an O vacancy holding one H in amorphous InGaZnO4 of low density (5.53 g/cm³) (charge 0, with H bonded to Ga at 1.68 Å, In at 1.92 Å, and 2.67 Å from the nearest O) was studied in r2SCAN (remark: a learned potential made the glass), where its Bader charge of H equals -0.48 e.
An interstitial H atom in Mo₂C in Pbcn (lowest-energy site, H coordinated by 6 Mo and 2 C) was studied in r2SCAN, where its Bader charge on H equals -0.45 e and its H Bader volume equals 3.8 Å³.
H interstitial in amorphous In-Ga-Zn-O (In:Ga:Zn = 5:1:6) (charge state 0, H bonded to two Zn atoms (1.68 and 1.99 Å), closest O 2.35 Å away from H) was studied in r2SCAN (remark: a learned potential made the glass), where its Bader charge of H equals -0.26 e.
Within r2SCAN, an O vacancy holding one H in amorphous In-Zn oxide (In:Zn = 1:5) (charge 0, with H bonded to Zn at 1.71 Å, Zn at 1.73 Å, and 2.61 Å from the nearest O) (remark: a learned potential made the glass) is found to have a Bader charge of H of -0.44 e.
Within r2SCAN, a single H atom inserted into amorphous Cu₅₀Zr₅₀ (most stable site in one supercell, with Zr atoms at 2.02, 2.05, 2.07 and 2.08 Å) (remark: a learned potential made the glass) is found to have a Bader charge on H of -0.87 e, a rough estimate of the partial volume of hydrogen of 2.2 Å³ and a largest single-atom displacement in the host matrix (species: Zr) of 0.07 Å.
Within r2SCAN, H_O (one H on an O site) in amorphous In-Ga-Zn oxide with In:Ga:Zn = 5:1:3 (q = 0, H–In = 1.85 Å, nearest O at 2.59 Å from H) (remark: a learned potential made the glass) is found to have a Bader charge of H of -0.45 e.
Within r2SCAN, H interstitial migration in IrSi in Pnma (highest saddle point along the three-dimensional migration path, H adjacent to 1 Ir and 2 Si) is found to have a Bader charge on H of -0.08 e and a H Bader volume of 2.9 Å³.
an O vacancy holding one H in amorphous In-Ga-Zn oxide (In:Ga:Zn = 2:1:1) (charge 0, with H bonded to In at 1.95 Å, In at 2.03 Å, and 2.60 Å from the nearest O) was studied in r2SCAN (remark: a learned potential made the glass), where its Bader charge of H equals -0.46 e.
H migration by the interstitial mechanism in TiSi2 in Cmcm (at the highest saddle for diffusion in three dimensions, H next to 2 Si) was studied in r2SCAN, where its Bader charge on H equals -0.79 e and its H Bader volume equals 5.2 Å³.
H interstitial in amorphous In-Sn-Zn-O (In:Sn:Zn = 3:1:2) (one H–Zn bond (1.75 Å) and one H–In bond (2.37 Å), first O neighbour of H at 2.25 Å, defect in the 0 charge state) was studied in r2SCAN (remark: a learned potential made the glass), where its Bader charge of H equals -0.12 e.
Within r2SCAN, an O vacancy holding one H in amorphous Ga-Zn oxide (Ga:Zn = 1:2) (charge 0, with H bonded to Zn at 1.65 Å, Zn at 1.71 Å, and 2.91 Å from the nearest O) (remark: a learned potential made the glass) is found to have a Bader charge of H of -0.41 e.
Within r2SCAN, H trapped at a vacancy of Al in ScAl in Pm-3m (H next to 1 Al and 4 Sc) is found to have a Bader charge on H of -0.90 e and a H Bader volume of 9.3 Å³.
Cleavage fracture along a (101̄0) sheet of H_i defects in AlN in P6₃mc (wurtzite-type, H sheet concentration 3.24 nm⁻², i.e. 1 per 2 (1×1) cells of the plane, no net charge, interplanar gap of 1.79 Å at the cut, each half ending in Al and N, H inside the crystal prior to cleavage) was studied in r2SCAN, where its Bader charge on H equals -0.26 e, its d_min(H-Al) equals 1.944 Å, its atomic magnetic moment of hydrogen equals 0.30 Bohr magnetons and its expansion perpendicular to the sheet equals 0.03 Å.
H migration by the interstitial mechanism in W in Im-3m (at the highest saddle for diffusion in three dimensions, H next to 3 W) was studied in r2SCAN, where its Bader charge on H equals -0.55 e and its H Bader volume equals 3.3 Å³.
Within r2SCAN, one H sitting in an O vacancy of amorphous In-Ga oxide having In:Ga = 1:1 (one H–Ga bond (1.64 Å) and one H–In bond (2.14 Å), first O neighbour of H at 2.49 Å, defect in the 0 charge state) (remark: a learned potential made the glass) is found to have a Bader charge of H of -0.49 e.
Within r2SCAN, interstitial H at the coherent twin boundary on (111) in GaSb in F-43m (a rotation twin, charge +1) is found to have a hydrogen Bader net charge at the most energetically favourable site within the fault of -0.38 e, a d_NN(H), lowest-energy fault site of 1.775 Å, a Bader charge of H far from the fault of -0.38 e and a shortest interatomic distance to H at a site far from the fault of 1.768 Å.
Hydrogen trapped by the tantalum vacancy in Ta₂C in P3̄m1 (H at a site neighboring 3 Ta) was studied in r2SCAN, where its Bader charge on H equals -0.58 e and its H Bader volume equals 6.8 Å³.
one H sitting in an O vacancy of amorphous In-Ga oxide having In:Ga = 1:5 (one H–Ga bond (1.61 Å) and one H–In bond (2.33 Å), first O neighbour of H at 2.37 Å, defect in the 0 charge state) was studied in r2SCAN (remark: a learned potential made the glass), where its Bader charge of H equals -0.45 e.
Within r2SCAN, hydrogen trapped by the rhodium vacancy in RhSi in Pnma (H with 1 Rh and 1 Si neighbors) is found to have a Bader charge on H of -0.38 e and a H Bader volume of 5.2 Å³.
H interstitial in amorphous In-Ga-Zn-O (In:Ga:Zn = 2:1:3) (charge state 0, H bonded to two Zn atoms (1.83 and 1.88 Å), closest O 2.20 Å away from H) was studied in r2SCAN (remark: a learned potential made the glass), where its Bader charge of H equals -0.12 e.
Hydrogen trapped by the nitrogen vacancy in V₂N in P3̄1m (energetically most favorable N site, H adjacent to 6 V) was studied in r2SCAN, where its Bader charge on H equals -0.74 e and its H Bader volume equals 4.7 Å³.
Within r2SCAN, H_O (one H on an O site) in amorphous In-Ga-Zn oxide with In:Ga:Zn = 3:1:1 (one H–Zn bond (1.74 Å) and one H–In bond (1.93 Å), first O neighbour of H at 2.46 Å, defect in the 0 charge state) (remark: a learned potential made the glass) is found to have a Bader charge of H of -0.40 e.
Within r2SCAN, an O vacancy holding one H in amorphous Ga-Zn oxide (Ga:Zn = 1:5) (charge 0, with H bonded to Zn at 1.59 Å, Zn at 1.88 Å, and 2.56 Å from the nearest O) (remark: a learned potential made the glass) is found to have a Bader charge of H of -0.42 e.
Within r2SCAN, an extra H atom in amorphous Ti42Si8N50 (in one cell, at the highest saddle of the easiest endless path, with nearby atoms Ti 1.84, Ti 2.00, Ti 2.14 Å away) (remark: a learned potential made the glass) is found to have a Bader charge on H of -0.48 e, a rough estimate of the partial volume of hydrogen of 0.3 Å³, a change in the cell's magnetic moment on adding H of 1.42 μB and a largest single-atom displacement in the host matrix (species: N) of 0.43 Å.
Within r2SCAN, cleavage fracture along a (111) sheet of H_i defects in Cu in Fm3̄m (9.04 H atoms/nm² (1 per 2 primitive surface cells), charge-neutral supercell, cleaved between atomic layers 2.06 Å apart, H on the relaxed cleavage surface) is found to have a Bader charge on H of -0.28 e, a d_min(H-Cu) of 1.694 Å and a z(H) − z(topmost host atom) of 0.85 Å.
Within r2SCAN, V_OH defect (one H inside an O vacancy) in amorphous Ga₂O₃ (charge state 0, H bonded to two Ga atoms (1.69 and 1.72 Å), closest O 2.54 Å away from H) (remark: a learned potential made the glass) is found to have a Bader charge of H of -0.43 e.
Within r2SCAN, hydrogen interstitial (H_i) in amorphous In-Zn oxide with In:Zn = 1:3 (charge state 0, H bonded to two Zn atoms (1.74 and 1.84 Å), closest O 2.30 Å away from H) (remark: a learned potential made the glass) is found to have a Bader charge of H of -0.19 e.
H_O (one H on an O site) in amorphous In-Ga-Zn oxide with In:Ga:Zn = 4:1:1 (charge state 0, H bonded to two In atoms (1.80 and 2.35 Å), closest O 2.66 Å away from H) was studied in r2SCAN (remark: a learned potential made the glass), where its Bader charge of H equals -0.43 e.
H interstitial in amorphous In-Ga-Zn-O (In:Ga:Zn = 2:1:2) (charge state 0, H bonded to two Zn atoms (1.75 and 1.82 Å), closest O 2.33 Å away from H) was studied in r2SCAN (remark: a learned potential made the glass), where its Bader charge of H equals -0.18 e.
Within r2SCAN, an interstitial H atom in Ta₂AlC in P6₃/mmc (lowest-energy site, H coordinated by 3 Al and 2 Ta) is found to have a Bader charge on H of -0.86 e and a H Bader volume of 7.1 Å³.
The bound vacancy–hydrogen pair in Pt in Fm3̄m (H at a site neighboring 3 Pt) was studied in r2SCAN (remark: run without spin, though r2SCAN would give the crystal moments), where its Bader charge on H equals 0.02 e and its H Bader volume equals 3.3 Å³.
Within r2SCAN, a single H atom inserted into amorphous Mo₂C (individual cell, highest-lying saddle on the easiest path for long-range transport, local environment: Mo at 1.78, 1.87, 1.89 Å) (remark: a learned potential made the glass) is found to have a Bader charge on H of -0.43 e, a rough estimate of the partial volume of hydrogen of 2.6 Å³ and a largest single-atom displacement in the host matrix (species: C) of 0.14 Å.